Calculated properties

When an Ag atom occupying a Zn lattice site (Ag_Zn) in B4 zinc monoxide (charge 0, spin 1/2, about C3v symmetry, nucleus: Zn with 4 O at 1.94 to 1.98 Å, 3.3 Å from the atom with the most spin, mean of 6 alike) is calculated with HSE06 (remark: the isotropic part lacks core polarization), the a_iso(⁶⁷Zn) is -1.55 MHz and the ⁶⁷Zn dipolar hyperfine coupling T (A∥ = a_iso + 2T) is -0.10 MHz.